Simulation summary

At the DFT-r2SCAN level, a silicon dangling bond (three carbon neighbors) with added hydrogen near the interface between Al2O3 and the (0001) face of 4H-SiC (interface 1 (Al2O3 on the silicon face, (0001), of 4H-SiC), 0.9 Å into the 4H-SiC) (remark: one site in one model; a lower structure may be missing; the same calculation in HSE06 missed its lab check) shows a binding energy (positive if bound) relative to interstitial H 4.8 Å into the 4H-SiC (Fermi level at the VBM of 4H-SiC) of 1.31 eV, a binding energy (positive if bound) relative to interstitial H 4.8 Å into the 4H-SiC (Fermi level at mid-gap of 4H-SiC) of 3.75 eV and a binding energy (positive if bound) relative to interstitial H 4.8 Å into the 4H-SiC (Fermi level at the CBM of 4H-SiC) of 2.08 eV.